## Sr2YReO6 (P21/c)
r2SCAN results
spin polarisation of a current along its best direction: 0.0 %
largest altermagnetic splitting: 0.00 eV
mean altermagnetic splitting: 0.000 eV
lead of the best altermagnetic order over the best other: -40.3 meV per magnetic atom

## Tl2ZnSe4 (I-4)
HSE06 results
calculated band gap: 1.0 eV

## Ti2RuO6 (P42/mnm)
r2SCAN+U results
volume: 11 Å³/atom

## MnThSe3 (Cmcm)
r2SCAN results
largest atomic moment: 4.32 μB
magnetisation: 0.00 T
lead of parallel spins over the best other order: -28 meV per magnetic atom

## CaCO3 (R3m)
r2SCAN results
formation energy: -2.4 eV/atom
experimental value: CaCO3 (R-3c): formation enthalpy -2.5032 eV/atom (298 K)

## Er5Ru2Zn2 (I4/mmm)
r2SCAN results
density: 10.11 g/cm³
energy above competing phases: 49 meV/atom
states at Fermi level: 0.70 per eV per atom

## BiThUN2 (P4/nmm)
r2SCAN results
volume: 22 Å³/atom

## CaCoGaSi (Cmcm)
r2SCAN results
net magnetic moment: 0.0 μB/atom

## Ta4FeP (I422)
r2SCAN results
net magnetic moment: 0.0 μB/atom

## scheelite-type KRuO4
r2SCAN results
density: 3.37 g/cm³
energy above competing phases: -24 meV/atom
cohesive energy: 4.31 eV/atom
experimental value: density 3.32 g/cm³

## tetragonal Ag2HgI4
HSE06+D3 results
formation energy: -0.3 eV/atom

## RuAl2 (I4/mmm)
r2SCAN results
formation energy: -0.7 eV/atom

## Ta5WPt2 (P-4m2)
PBE results
net magnetic moment: 0.0 μB/atom

## LiMnGaF6 (P42nm)
r2SCAN+U results
remark: the magnetic order is undecided
largest atomic moment: 4.25 μB
magnetisation: 0.57 T
lead of parallel spins over the best other order: 0.0 meV per magnetic atom

## Cu2CoSnS4 (I-42m)
r2SCAN results
density: 4.64 g/cm³
experimental value: density 4.577 g/cm³ (tetragonal, calculated from lattice parameters, X-ray)

## CuGa3As2Te2 (P-4m2)
r2SCAN with spin-orbit coupling results
overall share of the conduction edge's spins on one axis in r2SCAN: 50 %
valley splitting of the valence edge in r2SCAN: 0.000 meV

## Ni3I2O12 (P2)
r2SCAN results
net magnetic moment: 0.0 μB/atom

## LiYSn (P63mc)
r2SCAN results
formation energy: -0.8 eV/atom

## BeB3 (Ima2)
r2SCAN results
volume: 8 Å³/atom

## Ge2VO6 (P42/mnm)
PBE results
formation energy: -1.8 eV/atom

## ThNiC (P42/mmc)
r2SCAN results
bulk modulus: 152 GPa

## NbCI (Pmmn)
r2SCAN+D3 results
volume: 23 Å³/atom

## BaNiTeO6 (P312)
r2SCAN+U results
net magnetic moment: 0.0 μB/atom

## La2Pt2Pb (P4/mbm)
r2SCAN+rVV10 results
formation energy: -1.1 eV/atom